Calculations on NiAs-type magnesium telluride (P6₃/mmc) (+1.5% biaxial strain parallel to (0001)) with M06-SX yield a theoretical band gap of 1.6 eV. Experimentally, unstrained MgTe (phase not stated) has a band gap of 3.5 eV (approximate).

With DFT-PBEsol, we obtain for orthorhombic Al₂InSb₃ (Imm2) (+2.25% shear deformation between [010] and [100]) a hole mass (harmonic mean over directions) of 0.120 m_e, an energy relative to the unstrained cell of 0.870 meV/atom and a shear stress of 0.400 GPa.

With vdW-DF, we obtain for orthorhombic PbCdRb₂ (Cmcm) (remark: doubtful: it includes the strain energy of another functional's geometry) an energy of formation of -0.3 eV/atom.

With DFT-PBEsol, we obtain for Sc3CuSiSe7 (P63) a volume of 20 Å³/atom.